Calculated properties

## hexagonal Ni<sub>6</sub>RhIr (P-6m2)
r2SCAN results
logarithmic volume derivative of the magnetic moment: 0.68
inverse volume compressibility: 236 GPa

## cubic Ti<sub>2</sub>FeIr (Fm-3m)
r2SCAN results
logarithmic volume derivative of the magnetic moment: 2.60
inverse volume compressibility: 191 GPa

## cubic Cr<sub>3</sub>RuN (Pm-3m)
r2SCAN results
logarithmic volume derivative of the magnetic moment: 2.00
inverse volume compressibility: 161 GPa

## tetragonal La<sub>9</sub>In<sub>4</sub> (I4/m)
r2SCAN results
logarithmic volume derivative of the magnetic moment: 3.20
inverse volume compressibility: 36.0 GPa

## orthorhombic Ag<sub>3</sub>SeF<sub>8</sub> (C222)
r2SCAN results
logarithmic volume derivative of the magnetic moment: 0.22
inverse volume compressibility: 22.7 GPa

## tetragonal NbFe<sub>2</sub>Pd<sub>9</sub> (P4/mmm)
r2SCAN results
logarithmic volume derivative of the magnetic moment: 0.21
inverse volume compressibility: 191 GPa

## bixbyite-type Ni<sub>2</sub>O<sub>3</sub>
r2SCAN+U results
logarithmic volume derivative of the magnetic moment: 1.56
inverse volume compressibility: 187 GPa

## La6Al2Ge (P-62m)
r2SCAN results
logarithmic volume derivative of the magnetic moment: 1.42
inverse volume compressibility: 40.2 GPa

## tetragonal Ti<sub>2</sub>CrIn (P4/mmm)
r2SCAN results
logarithmic volume derivative of the magnetic moment: 3.42
inverse volume compressibility: 121 GPa

## tetragonal Ti<sub>4</sub>AgIn<sub>5</sub> (P4/mmm)
r2SCAN results
logarithmic volume derivative of the magnetic moment: 6.28
inverse volume compressibility: 88.9 GPa

## hexagonal Ce<sub>3</sub>AlTiS<sub>7</sub> (P6<sub>3</sub>)
r2SCAN results
logarithmic volume derivative of the magnetic moment: 0.06
inverse volume compressibility: 57.2 GPa

## tetragonal La<sub>2</sub>Mg<sub>2</sub>Co (P4/mmm)
r2SCAN results
logarithmic volume derivative of the magnetic moment: 4.24
inverse volume compressibility: 42.8 GPa

## trigonal V<sub>4</sub>Fe<sub>3</sub>Ru<sub>2</sub> (P-3m1)
r2SCAN results
logarithmic volume derivative of the magnetic moment: 2.47
inverse volume compressibility: 198 GPa

## monoclinic RhV<sub>2</sub>S<sub>4</sub> (C2/m)
r2SCAN results
logarithmic volume derivative of the magnetic moment: 1.49
inverse volume compressibility: 94.7 GPa

## hexagonal Ba<sub>3</sub>Fe<sub>2</sub>RuO<sub>9</sub> (P6<sub>3</sub>mc)
r2SCAN+U results
logarithmic volume derivative of the magnetic moment: 0.02
inverse volume compressibility: 126 GPa

## tetragonal Ba<sub>3</sub>Sr<sub>12</sub>La (P4/mmm)
r2SCAN results
logarithmic volume derivative of the magnetic moment: 1.06
inverse volume compressibility: 10.9 GPa